- Fm-3m Au(111) on R-3m Bi2Te3(0001): r2SCAN+rVV10 (remark: this method failed a lab check: work of separation) W$_{sep}$ 0.731 J/m^2
- Cmcm NbB(001) on I41/amd Sn(101): r2SCAN+rVV10 W$_{sep}$ 2.57 J/m^2, shortest interatomic distance across the interface 2.27 Å, Φ(NbB) − Φ(Sn) -0.652 eV